BaSrPtO4 [I4mm, No. 107] was studied in r²SCAN, where its shear modulus equals 65.1 GPa, its Young's modulus equals 167 GPa, its Poisson ratio equals 0.28, its density equals 7.77 g/cm³, its hydrostatic bulk modulus equals 128 GPa and its universal anisotropy index equals 0.81. Within r²SCAN, fresnoite (Ba2TiSi2O8) is found to have a shear modulus of 40.8 GPa, a Young's modulus of 106 GPa, a Poisson ratio of 0.30, a density of 4.41 g/cm³, a hydrostatic bulk modulus of 82.7 GPa and a universal anisotropy index of 1.2. Experiment gives it a shear modulus of 43.3 GPa (fresnoite, 298 K, isotropic average), a density of 4.43 g/cm³ (fresnoite) and a bulk modulus of 56.9 GPa (fresnoite, 298 K, adiabatic, constant electric field).